DFT results

At the LDA level, the (100) surface of CaZn$_{2}$GaSi (I$\bar{4}$m2, no. 119) (4.0 Å slab) (remark: doubtful: it includes the strain energy of another functional's geometry) shows a surface energy of 1.03 J m-2.
According to r²SCAN, the (101) surface of PdSn$_{4}$ (P4/nbm, no. 125) (8.5 Å slab) has a surface energy of 0.43 J m-2.
According to PBEsol, the (111) surface of vacancy-ordered double perovskite Rb$_{2}$HfCl$_{6}$ (17.5 Å slab) has a surface energy of 0.06 J m-2.
At the r2SCAN+SOC level, the (100) surface of Hf$_{2}$TiC$_{2}$ (C2/m, no. 12) (9.5 Å slab) (remark: doubtful: it includes the strain energy of another functional's geometry) shows a surface energy of 2.79 J m-2.
At the PBEsol+D3(BJ) level, the (10-11) surface of HgBi2 (P-3m1) (9.4 Å film) (remark: doubtful: it includes the strain energy of another functional's geometry) shows a surface energy of 0.69 J m-2.
According to HSE06, the (11$\bar{2}$0) surface of HfTi$_{3}$Bi$_{2}$P$_{2}$ (P3m1, no. 156) (9.2 Å slab) (remark: doubtful: it includes the strain energy of another functional's geometry) has a surface energy of 1.47 J m-2.
At the HSE06 level, the (001) surface of pyrite-type SnN$_{2}$ (12.7 Å slab) shows a surface energy of 1.60 J m-2.
At the MACE-MPA-0 (machine-learned potential) level, the (110) surface of Zr$_{2}$FeIn (P4/mmm, no. 123) (4.4 Å slab) shows a surface energy of 1.34 J m-2.
According to optB88-vdW, the (110) surface of LiBa$_{2}$RuO$_{6}$ (Fm$\bar{3}$m, no. 225) (5.6 Å slab) (remark: doubtful: it includes the strain energy of another functional's geometry) has a surface energy of 0.96 J m-2.
At the HSE06 level, the (11-20) surface of Co2AgCu (R3m) (6.5 Å film) (remark: doubtful: it includes the strain energy of another functional's geometry) shows a surface energy of 1.05 J m-2.
According to r²SCAN, the (001) surface of WIr3 (Pmmn) (9.6 Å film) has a surface energy of 3.03 J m-2.
At the MACE-MPA-0 (machine-learned potential) level, the (110) surface of In$_{2}$AlP$_{3}$ (Cmc2$_{1}$, no. 36) (11.9 Å slab) shows a surface energy of 0.58 J m-2.
According to HSEsol, the (110) surface of ordered Zr$_{0.2}$Ti$_{0.8}$ (I4/m, no. 87) (13.9 Å slab) (remark: doubtful: it includes the strain energy of another functional's geometry) has a surface energy of 2.11 J m-2.
At the PBEsol level, the (10$\bar{1}$0) surface of MgAu$_{2}$Ga (P6$_{3}$/mmc, no. 194) (7.6 Å slab) shows a surface energy of 1.31 J m-2.
According to HSE06, the (100) surface of YbAu$_{2}$Si$_{2}$ (I4/mmm, no. 139) (6.4 Å slab) (remark: doubtful: it includes the strain energy of another functional's geometry) has a surface energy of 1.06 J m-2.
According to PBEsol, the (100) surface of Ir$_{3}$Zn (Imm2, no. 44) (4.1 Å slab) has a surface energy of 2.92 J m-2.
According to r²SCAN, the (010) surface of In$_{2}$AlSb$_{3}$ (Cm, no. 8) (5.8 Å slab) (remark: doubtful: it includes the strain energy of another functional's geometry) has a surface energy of 0.20 J m-2.
At the LDA level, the (11-20) surface of ZnWN2 (P63/mmc) (5.8 Å film) (remark: doubtful: it includes the strain energy of another functional's geometry) shows a surface energy of 3.29 J m-2.
At the SevenNet-0 (machine-learned potential) level, the (110) surface of Ca$_{2}$La$_{3}$Ir$_{2}$ (C2/m, no. 12) (3.7 Å slab) shows a surface energy of 0.58 J m-2.
At the PBEsol level, the (110) surface of CdPo (F-43m) (9.5 Å film) shows a surface energy of 0.21 J m-2.
At the HSE06 level, the (010) orthorhombic lithium aluminum selenide surface (Pna21, no. 33) (16.5 Å film) shows a surface energy of 0.47 J m-2.
According to PBEsol, the (100) surface of BaIrCu (C2/m, no. 12) (5.3 Å slab) has a surface energy of 0.63 J m-2.
At the PBEsol level, the (110) surface of CoPdNi2 (P4/mmm) (7.3 Å film) shows a surface energy of 2.32 J m-2.
At the PET-OMAD-S (machine-learned potential) level, the (010) surface of RuRhPtAl$_{3}$ (Amm2, no. 38) (4.2 Å slab) shows a surface energy of 2.11 J m-2.
At the GAM level, the (10-11) surface of RhPd4 (R-3m) (7.1 Å film) (remark: doubtful: it includes the strain energy of another functional's geometry) shows a surface energy of 1.39 J m-2.
At the HSE06 level, the (100) surface of BaMnPF (P4/nmm, no. 129) (3.9 Å slab) (remark: doubtful: it includes the strain energy of another functional's geometry) shows a surface energy of 0.80 J m-2.
According to PET-MAD-S 1.6+D3(BJ) (machine-learned potential), the (100) surface of MgHgSe2 (Pna21) (7.4 Å film) has a surface energy of 0.42 J m-2.
At the MACE-MPA-0 (machine-learned potential) level, the (100) surface of TaNbNi (Fddd, no. 70) (5.0 Å slab) shows a surface energy of 2.13 J m-2.
According to PBEsol, the (110) surface of Pd2Au2Ag3 (C2/m) (7.3 Å film) has a surface energy of 1.56 J m-2.
According to r²SCAN, the (100) surface of BaAg$_{2}$Bi$_{2}$ (P4/nmm, no. 129) (7.4 Å slab) has a surface energy of 0.55 J m-2.
At the r2SCAN+SOC level, the (11-20) surface of ZrAuGa (P-6m2) (8.7 Å film) shows a surface energy of 1.84 J m-2.
According to SevenNet-0 (machine-learned potential), the (110) surface of InTeS (Cmcm, no. 63) (11.3 Å slab) has a surface energy of 0.34 J m-2.